Calculated properties

Hf2TaTiSi8 in Pm | DFT (PBE) | density of states within about 0.4 eV of the Fermi level: 0.344 states/eV per atom
lautite (CuAsS) in Pnma, P substituting for As, 12.5% P | DFT (PBEsol) | density of states within about 0.4 eV of the Fermi level: 0.108 states/eV per atom
bcc niobium | DFT-LDA (remark: doubtful) | density of states within about 0.4 eV of the Fermi level: 1.393 states/eV per atom
C15 CaNi2 in Fd-3m, Cd substituting for Ca, 1 in 8 | DFT (PBEsol) | density of states within about 0.4 eV of the Fermi level: 0.803 states/eV per atom
TiMoN in I41md | r2SCAN meta-GGA | density of states within about 0.4 eV of the Fermi level: 0.669 states/eV per atom
CsSrGa4H4 in P2/m | DFT (PBEsol) | density of states within about 0.4 eV of the Fermi level: 0.179 states/eV per atom
GaGe2SbTe5 in P3m1, neutral Ga-on-Ge antisite (site 1 of 2), 36-atom cell | DFT (PBE) | density of states within about 0.4 eV of the Fermi level: 0.361 states/eV per atom
NbMoWReS8 in Pmm2 | rev-vdW-DF2 | density of states within about 0.4 eV of the Fermi level: 0.409 states/eV per atom | energy of mixing from NbW2ReS8 and NbMo2ReS8 in the Pmm2 structure: -0.352 meV/atom